Simulation summary

[DFT (PBEsol)] monoclinic InGaO3 (C2/m), +1.6% biaxial strain in the (001) plane: length of lattice vector a = 13.21 Å, lattice parameter b = 3.284 Å, c-axis lattice parameter = 5.963 Å, volumetric mass density = 6.107 g/cc, nearest-neighbor distance averaged over all atoms = 1.910 Å, distance from indium to the closest atom in its first coordination shell = 2.114 Å
[DFT (r2SCAN)] smithsonite (ZnCO3) (R-3c): length of lattice vector a = 4.650 Å, c-axis lattice parameter = 14.96 Å, volumetric mass density = 4.459 g/cc, nearest-neighbor distance averaged over all atoms = 1.449 Å, distance from carbon to the closest atom in its first coordination shell = 1.285 Å, d_max from C to its first coordination shell = 1.285 Å [lab value: a = 4.653 Å (smithsonite), density 4.4 g/cm³ (hexagonal, 293 K)]
[DFT (PBEsol)] rhombohedral In8P3NAs4 (R3m): length of lattice vector a = 8.290 Å, c-axis lattice parameter = 20.39 Å, volumetric mass density = 5.439 g/cc, nearest-neighbor distance averaged over all atoms = 2.455 Å
[DFT (r2SCAN)] LuScTa2O8 (Cm): length of lattice vector a = 13.14 Å, lattice parameter b = 3.932 Å, c-axis lattice parameter = 6.946 Å, volumetric mass density = 6.862 g/cc, nearest-neighbor distance averaged over all atoms = 1.952 Å, lattice parameter β (conventional cell) = 106.9 °
[DFT (PBE)] tetragonal Sc2O2Te (I4/mmm), +1% uniaxial strain along [001]: length of lattice vector a = 3.722 Å, c-axis lattice parameter = 11.95 Å, volumetric mass density = 5.004 g/cc, nearest-neighbor distance averaged over all atoms = 2.346 Å, distance from scandium to the closest atom in its first coordination shell = 2.105 Å, d_max from Sc to its first coordination shell = 2.105 Å
[DFT (PBEsol)] trigonal Sn3SiGe5C9 (P31m), +1% biaxial strain in the (0001) plane: length of lattice vector a = 5.814 Å, c-axis lattice parameter = 8.151 Å, volumetric mass density = 5.953 g/cc, nearest-neighbor distance averaged over all atoms = 1.987 Å, distance from germanium to the closest atom in its first coordination shell = 1.943 Å, d_max from Ge to its first coordination shell = 2.066 Å
[DFT (PBE)] In2GaAlN4 (Cm), +0.75% uniaxial strain along [100]: length of lattice vector a = 12.45 Å, lattice parameter b = 3.356 Å, c-axis lattice parameter = 5.868 Å, volumetric mass density = 5.865 g/cc, nearest-neighbor distance averaged over all atoms = 1.991 Å, distance from nitrogen to the closest atom in its first coordination shell = 1.935 Å
[DFT (PBEsol)] monoclinic Co5Ni (P2/m), +1.5% biaxial strain in the (001) plane: length of lattice vector a = 4.316 Å, lattice parameter b = 2.478 Å, c-axis lattice parameter = 5.946 Å, volumetric mass density = 9.225 g/cc, nearest-neighbor distance averaged over all atoms = 2.436 Å, distance from cobalt to the closest atom in its first coordination shell = 2.430 Å
[DFT-LDA] hexagonal Ti2Ga (P63/mmc), at 7.5 GPa: length of lattice vector a = 4.365 Å, c-axis lattice parameter = 5.212 Å, volumetric mass density = 6.391 g/cc, nearest-neighbor distance averaged over all atoms = 2.549 Å, distance from gallium to the closest atom in its first coordination shell = 2.520 Å, d_max from Ga to its first coordination shell = 2.837 Å [lab value: Ti2Ga (B8_2 (Ni2In type), P63/mmc) at ambient pressure: a = 4.514 Å]
[rev-vdW-DF2] hexagonal WMoTe4 (P-6m2), -0.8% biaxial strain in the (0001) plane: length of lattice vector a = 3.507 Å, c-axis lattice parameter = 14.14 Å, volumetric mass density = 8.711 g/cc, nearest-neighbor distance averaged over all atoms = 2.729 Å, distance from tungsten to the closest atom in its first coordination shell = 2.732 Å, d_max from W to its first coordination shell = 2.732 Å
[DFT (PBEsol)] orthorhombic AgCuO (Cmme), at 2.5 GPa: length of lattice vector a = 5.979 Å, lattice parameter b = 8.014 Å, c-axis lattice parameter = 3.413 Å, volumetric mass density = 7.612 g/cc, nearest-neighbor distance averaged over all atoms = 1.913 Å
[DFT (PBE)] trigonal AlGaP2 (P3m1), +2% biaxial strain in the (0001) plane: length of lattice vector a = 3.959 Å, c-axis lattice parameter = 6.339 Å, volumetric mass density = 3.062 g/cc, nearest-neighbor distance averaged over all atoms = 2.397 Å, distance from aluminum to the closest atom in its first coordination shell = 2.395 Å, d_max from Al to its first coordination shell = 2.408 Å